DFT results

GGA-PBE predicts that the (10-10) surface plane of Mo2W (space group P-3m1, trigonal) (film 15.4 angstroms in thickness) has an electron work function of 4.06 eV.
r2SCAN+D3(BJ)-ATM predicts that a neutral copper interstitial in Ga2TeSe (space group P6_3mc, hexagonal) (72-atom supercell, elemental reference states) (remark: doubtful: it includes the strain energy of another functional's geometry) has a defect formation enthalpy ΔHf of 1.58 eV.
GGA-PBEsol gives CoPtO2 delafossite a DOS near EF (about ±0.4 eV) of 0.231 states/eV per atom.
rVV10 predicts that indium at the tin position in CdSnSeTe (space group R3m, rhombohedral) (site fraction 1/7) has a length of lattice vector a of 4.343 Å, a lattice parameter c of 21.07 Å, an avg. dopant–NN distance (6 neighbors) of 3.137 Å and a volume change per atom of -0.332 %.